First-principles data

The reaction Si-H* + AlMe2Cl → Si-AlMeCl* + CH4 (ligand exchange on a hydrogen-ended surface) on Si(100)-(2×1), with one H on each dimer atom (1.18 nm² cell) was studied in HSE06-D3(BJ)//r2SCAN+rVV10 (remark: not checked against measurements), where its adsorption energy E_ads of the reactant (negative = exothermic) equals -0.71 eV, its overall reaction energy ΔE (isolated reactants → isolated products) equals -0.80 eV, its E(adsorbed products before desorption) − E(separated reactants) equals -1.03 eV and its ΔE_des (gaseous product) equals 0.22 eV.